bare Mo(110), surface Mo atom (bonded to H and 10 Mo, and to O of the adsorbate; 0.1 Å above the adsorbate-free surface's top heavy atom) beside reacted H2O (split into OH (on Mo) and H (on Mo)), coverage 0.89 per nm²
functional: r2SCAN ΔSCF on r2SCAN+rVV10 geometries
remark: other products may be lower
Mo 3d5/2 core-electron binding energy (CEBE) from EF on a scale anchored to one measured line: 227.91 eV
binding energy offset of the molybdenum 3d5/2 photoemission peak from the substrate's own peak: 0.01 eV
Mo 3d5/2 initial-state shift vs. the substrate line: 0.18 eV
final-state component of the Mo 3d5/2 CLS (referenced to the substrate line): -0.17 eV